Computed values

Within PW91, HfSi2W (P-6m2) (fixed WTiSi2 cell) is found to have an electronic density of states near the Fermi level (within about 0.2 eV) of 0.400 states/eV per atom and an avg. Fermi velocity vF of 4.830 10⁵ m/s.